{"formula": "SnZrO3", "sg": "R-3", "case": "wavelength: 266, thickness: 1000, diameter: 30, bias: 2, gap: HSE06, bands: semilocal", "xc": "a photodiode's simulation (drift-diffusion, with HSE06's gap and AMSET on r2SCAN's bands)", "quantum efficiency at 266 nm [%]": 100}